DFT results

orthorhombic Se (C222$_1$), n-type carriers
functional: HSE06+SOC
highest power factor over relaxation time (with a coefficient of at least 100 microvolt per K, 300 K): 17 ×10¹⁰ W/(m K² s)

ZnSnAsP (I212121), electrons
functional: r2SCAN+SOC
remark: The undoped crystal's own electrons and holes change the coefficient by 10 μV/K or more up to 10¹⁸ per cm³ at 900 K, and the second set's often at heavier doping and lower temperature too. Those values hang on the gap, and on giving electrons and holes the same relaxation time. r2SCAN usually makes a gap too narrow. HSE06 gives these bands a gap of 1.13 eV
Seebeck coefficient at 600 K (doping 1e+18 per cm³): -252 μV/K
Seebeck coefficient at 600 K (doping 1e+19 per cm³): -125 μV/K
Seebeck coefficient at 600 K (doping 1e+20 per cm³): -135 μV/K